Calculated properties

the oxidative addition reaction IrCl(CO)2 + H2O → IrH(OH)Cl(CO)2 in the gas phase was studied in transition-state theory with Eckart tunneling on CCSD(T)//ωB97X-D3(BJ) (remark: the same calculation in ωB97M-V missed its lab check on rates; may be far slower at low pressure; its basis overbinds saddles with such heavy atoms, so the barrier is probably too low), where its common logarithm of the high-pressure limiting rate coefficient in cm³ molecule⁻¹ s⁻¹ at 100 °C equals -19.3, its common logarithm of the high-pressure limiting rate coefficient in cm³ molecule⁻¹ s⁻¹ at 200 °C equals -18.2, its common logarithm of the high-pressure limiting rate coefficient in cm³ molecule⁻¹ s⁻¹ at 300 °C equals -17.4 and its common logarithm of the high-pressure limiting rate coefficient in cm³ molecule⁻¹ s⁻¹ at 400 °C equals -16.8. An O atom (neighbours Ga at 1.85 Å (which has 4 O), Zn at 2.09 Å (5 O), In at 2.11 Å (6 O), Ga at 2.32 Å (5 O)) in amorphous In-Ga-Zn-O (In:Ga:Zn = 4:2:3) (non-defective cell, melt-quench realization 1, spectrum broadened by 1 eV, photon energies calibrated using the experimental ZnO peak) was studied in r2SCAN with a full core hole (remark: such values missed their lab check; a learned potential made the glass), where its oxygen K-edge photoabsorption onset (defined by σ reaching 0.25 Mb) equals 532.18 eV, its O K-edge XAS intensity-weighted average energy (IWAE, 528–548 eV) equals 538.53 eV, its location of the 1st of 2 maxima in the O K-edge absorption cross-section equals 533.7 eV and its photon energy of O K-edge absorption peak 2 of 2 equals 540.9 eV.